Computed values

Compound; Space group; System; Theory; Remark; Result
amorphous phase of HfAl₂O₅; -; reaction Al-O + HF → Al-F + H-O of one molecule with one Al-O bond, for cleavage of one 1.8 Å bond selected for a low transition-state energy, where the attacked Al has 4 O neighbors and the departing O has 3 Al neighbors, with angles of 120° and 131° to the bond at that O; PBE0-D3(BJ) on r2SCAN+rVV10 geometries; "a learned potential made the glass; the molecule falls apart with no barrier"; calculated supercell band gap at Γ in the product state 6.68 eV
Au(111) with a terrace Cl density of 5.2 per nm²; -; etch step *AuCl + *Cl → AuCl2(g) (the Au is an adatom, and takes Cl from the terrace), 1.16 nm² surface cell; RPBE//r2SCAN+rVV10; "not checked against measurements; the open-shell product is less sure"; "E_rxn to the isolated products 0.52 eV; desorption energy of the volatile product 1.14 eV"
pair of neutral Ga and Ge atoms in vacuum; -; lowest electronic state found, classical scattering, repulsive part of the potential, vs. center-of-mass energy; scalar-relativistic r2SCAN; not checked against measurements; "transport cross-section σtr at E = 100 eV 3.66 Å²; transport cross-section σtr at E = 300 eV 2.34 Å²; transport cross-section σtr at E = 1000 eV 1.30 Å²; transport cross-section σtr at E = 3000 eV 0.662 Å²"
gas-phase PFBr fragmenting into PBr and atomic fluorine; -; -; PBE0-D3(BJ)//ωB97X-D3(BJ); not checked against measurements; dissociation energy at 0 K 4.70 eV
adsorbate-free Ir (111) facet; -; "S atom (in F3S; bonded to 3 F, and to Ir of the surface) of reacted SF6 (split into F3S (on Ir) and 3 × F (on Ir)), surface coverage 0.98 nm⁻²"; r2SCAN on r2SCAN+rVV10 geometries; other products may be lower; "ground-state Bader charge of S 2.37 e; Q_Bader of S (final state, incl. core-hole charge) 1.68 e; increase in the adsorbate's Bader electron population with the core hole (an overestimate of the charge transfer) 1.09"
4H-silicon carbide; -; Mn_Si center, 4H polytype, charge +1, spin 1, on the hexagonal site of Si, about C3v symmetry, nucleus: C with 4 Si at 1.88 to 1.90 Å, 4.73 Å from the atom with the most spin, mean of 3 alike; HSE06 hybrid DFT; may be spin-contaminated; "principal ¹³C hyperfine coupling constant of smallest magnitude -0.35 MHz; principal ¹³C hyperfine coupling constant of intermediate magnitude -0.39 MHz; ¹³C hyperfine principal value Azz (largest in magnitude) -1.56 MHz; core polarisation term of the ¹³C isotropic HFCC 0.70 MHz"
alpha-Al2O3; R-3c; F on O's site next to a vacancy of O, charge -1; r2SCAN meta-GGA; such values missed their lab check, which had only other elements; "initial-state Al 2p core-level shift ΔEB with respect to the perfect crystal for the atom at 1.3 Å from the defect centre -1.89 eV; initial-state Al 2p core-level shift ΔEB with respect to the perfect crystal for the atom at 1.4 Å from the defect centre -1.66 eV; initial-state Al 2p core-level shift ΔEB with respect to the perfect crystal for the atom at 2.6 Å from the defect centre -0.30 eV; initial-state Al 2p core-level shift ΔEB with respect to the perfect crystal for the atom at 2.9 Å from the defect centre -0.34 eV; initial-state Al 2p core-level shift ΔEB with respect to the perfect crystal for the atom at 3.1 Å from the defect centre -0.33 eV; initial-state Al 2p core-level shift ΔEB with respect to the perfect crystal for the atom at 3.3 Å from the defect centre -1.34 eV"
w-aluminum nitride; -; Ta_Al center, charge-state-specific ground-state geometry; r2SCAN meta-GGA; not checked against measurements; "lowest of the three principal elastic dipole components, charge +2, Fermi level pinned to the VBM (positive = lattice dilation) 3.9 eV; intermediate principal value of the force dipole tensor (elastic dipole, positive for dilation of the crystal) in the +2 charge state, EF at the valence band top 3.9 eV; largest principal value of the elastic dipole tensor in charge state +2 with the Fermi level at the VBM (positive for lattice expansion) 17.0 eV"
gaseous CrF⁻; -; quintet, anion of: chromium monofluoride; r2SCAN-D4//ωB97X-D3(BJ); -; Eel(septet) − Eel(quintet) 0.00 eV
breakdown of surface-bound CH₃OH to adsorbed CH₃ and OH fragments on (010)-oriented ScSi (Sc/Si surface termination, unit cell edges c < a < b); -; -; rev-vdW-DF2; this method missed its lab check; ETS − E(gas-phase reactant) -0.12 eV
dissociation of cyclo[C(CH₂CH₃)(SiH₃)CHCHCHCH]* into cyclo[C(CH₂CH₃)(SiH₂)CHCHCHCH]* and H* on the Si-terminated IrSi(011) surface (axes b < a < c); -; -; harmonic transition-state theory on rev-vdW-DF2; "this method missed its lab check on barriers; a much lower path may exist; it probably has a faster way to split; only an estimate, as no saddle converged"; "log10 k_fwd (s⁻¹) at 200 °C -1.6; log10 k_fwd (s⁻¹) at 300 °C 1.0; log10 k_fwd (s⁻¹) at 400 °C 2.7; log10 of the reverse reaction rate per site in s⁻¹ at unit coverages and 300 °C -11.5; log10 of the reactive sticking coefficient at 300 °C -3.1"
Zr(NEtMe)4 adsorbed on bare W(110); -; molecular adsorption, coverage 0.67 nm⁻²; r2SCAN+rVV10; -; "energy cost of deforming the surface to its adsorbed geometry 0.50 eV; E(adsorbate in adsorbed geometry) − E(relaxed free adsorbate) 1.70 eV; ΔE_int of the deformed adsorbate and slab -6.18 eV; adsorption energy contribution from nonlocal vdW correlation -1.64 eV"
wurtzite ZnO with Mg on 41.7% of the cation sites; -; stress-free, one quasi-random Zn28Mg20O48 cell; HSE06 hybrid DFT; this method missed its lab check; calculated energy gap (counting any defect levels) 3.5 eV
elementary step *Ni(tmeda)Cl₂ + *AlH(CH₃)₂ → *Ni(tmeda)Cl + *AlH(CH₃)₂Cl on NiAl(110) (Al/Ni-terminated); -; tmeda: tetramethylethylenediamine; optB88-vdW//rev-vdW-DF2; this method puts whole depositions too far uphill; ΔE of reaction with adsorbates at infinite separation -0.67 eV
SiMe2Cl2 adsorbed on bare cubic TaN(100), distorted; -; molecular adsorption, coverage 0.65 nm⁻²; r2SCAN+rVV10; "partly dissociated, with a bond stretched by over 18%; the thin slab distorts; the surface is metastable, as it has a lower form; at best metastable, as a reacted form is lower in r2SCAN+rVV10"; "q_ads (Bader, net) 0.06 e; Δφ upon adsorption -0.07 eV"
Ga₂O₃ (amorphous); -; O atom (bonded to 3 Ga at 1.83 to 2.01 Å), melt-quench model no. 4, without defects; HSE06 on r2SCAN geometries; "such values missed their lab check; a learned potential made the glass"; C_Q (e²qQ/h) of ¹⁷O 6.39 MHz
CH₃CN* + O* → CH₂CN* + OH* on Mo(110); -; -; harmonic transition-state theory on RPBE//rev-vdW-DF2; -; "base-10 logarithm of the per-site forward rate constant in s⁻¹ at 200 °C and unit coverages -7.2; base-10 logarithm of the per-site forward rate constant in s⁻¹ at 300 °C and unit coverages -3.7; base-10 logarithm of the per-site forward rate constant in s⁻¹ at 400 °C and unit coverages -1.2; log10 of the reverse reaction rate per site in s⁻¹ at unit coverages and 300 °C 9.7"
formation of MoNF₂* and F* from MoNF₃* on the Mo/N-terminated β-Mo₂N(001) slab; -; -; optB88-vdW//rev-vdW-DF2; this method puts whole depositions too far uphill; ΔE of reaction with adsorbates at infinite separation 0.49 eV
perovskite-phase DyAlO₃; -; orthorhombic Pnma crystal, free of mechanical stress; r2SCAN+rVV10; not checked against measurements; "⟨Dy–X⟩ bond length 2.364 Å; shortest nearest-neighbour bond length at Dy sites 2.244 Å; effective coordination number (ECN) of dysprosium 7.5; maximum Dy displacement from the ideal position 0.28 Å; ⟨Al–X⟩ bond length 1.901 Å; shortest nearest-neighbour bond length at Al sites 1.894 Å"
Hf₀.₅Zr₀.₅O₂, tetragonal, S.G. P42/nmc, cation sites 12.5% Y and 12.5% Nb; -; fully relaxed, single Hf₁₂Zr₁₂Y₄Nb₄O₆₄ SQS; HSE06 on r2SCAN+rVV10 geometries; the same calculation in r2SCAN+rVV10 missed its lab check; energy difference from the polar Pca2_1 phase, E − E(Pca2_1) -9.5 meV per formula unit
cadmium selenide; No. 186; I1 stacking fault on (0001); HSE06 on r2SCAN geometries; not checked against measurements; planar fault energy 0.3 mJ/m²
an isolated pair of neutral V and Hf atoms; -; lowest electronic state found, classical scattering by the repulsive part of the potential, by centre-of-mass energy; scalar-relativistic CCSD(T); "not checked against measurements; less sure, as one determinant describes the pair poorly"; "transport cross-section σtr at E = 100 eV 3.91 Å²; transport cross-section σtr at E = 300 eV 2.54 Å²; transport cross-section σtr at E = 1000 eV 1.46 Å²; transport cross-section σtr at E = 3000 eV 0.791 Å²"
grain-boundary Co in fcc Cu (Σ19 symmetric tilt, (331) plane, [11̄0] axis); -; Cu substitutional site, 2.3 Å off the boundary plane, 1 solute/1.11 nm²; r2SCAN meta-GGA; this method missed its lab check; segregation energy relative to a substitutional site in bulk Cu (negative = favorable segregation) 0.02 eV
amorphous Si3N4 with 4.3 F and 4.3 NH per nm²; -; band of the N-H stretch of weakly hydrogen-bonded NH bonded to two Si (one mode per cell), cell area 1.2 nm²; DFT (PBEsol); "not checked against measurements; one small patch, and a learned potential made the glass"; integrated IR absorption intensity per cell, polarised along the surface normal 17 km/mol